Simulation summary

PBEsol+SOC gives Co1 Fe1 Ni4 Ta2 in Cmmm a DOS within ~0.4 eV of EF of 0.867 states/eV per atom, a largest on-site spin moment of 1.618 μ_B and a maximum absolute site-resolved orbital moment m_orb of 0.071 μ_B. DFT (r2SCAN) predicts that Cd1 Mg2 Sc6 Zn3 in Cmmm has a DOS within ~0.4 eV of EF of 0.809 states/eV per atom, a maximum phonon frequency at Γ (simulation cell) of 267.4 cm-1 and a mixing energy relative to MgSc2Zn and CdSc2Zn in the P4/mmm structure of -2.837 meV per atom. vdW-DF3-opt2 gives ordered Cu3Se0.5S1.5 in R3 a DOS within ~0.4 eV of EF of 0.706 states/eV per atom and a mixing energy relative to Cu3S2 and Cu3Se2 in the R32 structure of 3.092 meV per atom. DFT (LDA) predicts that As4 Ca3 P2 Sr3 in P-62m has a DOS within ~0.4 eV of EF of 0.085 states/eV per atom. DFT (r2SCAN) predicts that Cu4 Pd1 Zn3 in Im-3m has a DOS within ~0.4 eV of EF of 0.287 states/eV per atom and a maximum phonon frequency at Γ (simulation cell) of 254.4 cm-1. MS0 gives O3 Pb1 W1 in Pm-3m a DOS within ~0.4 eV of EF of 0.414 states/eV per atom. HISS gives Mn1 Pd1 Si2 Sr1 in F222 a DOS within ~0.4 eV of EF of 0.310 states/eV per atom, a near-EF spin polarization of 12.57 % and a largest on-site spin moment of 4.362 μ_B. DFT-PBEsol gives Ba3 S7 Ti2 in I4/mmm (at 2 GPa) a DOS within ~0.4 eV of EF of 0.257 states/eV per atom. r2SCAN+SOC gives ordered Hf0.5Zr0.5Au2CuZn2 in C2/m a DOS within ~0.4 eV of EF of 0.457 states/eV per atom. DFT-PBEsol predicts that Al3 Nb2 Ta1 Ti3 W3 in Cmm2 has a DOS within ~0.4 eV of EF of 0.573 states/eV per atom, a VRH shear modulus G of 73.33 GPa, a VRH-averaged elastic modulus E of 192.6 GPa, a maximum phonon frequency at Γ (simulation cell) of 331.5 cm-1, a mixing energy relative to TiNbWAl and TiTaWAl in the P4mm structure of 0.325 meV per atom and a polycrystalline Poisson's ratio ν (Hill average) of 0.313. vdW-DF3-opt2 predicts that Ni6 Si4 Ta1 in P-6m2 has a DOS within ~0.4 eV of EF of 0.472 states/eV per atom. DFT-PBEsol predicts that As3 B4 In2 N3 in P3m1 has a DOS within ~0.4 eV of EF of 0.142 states/eV per atom.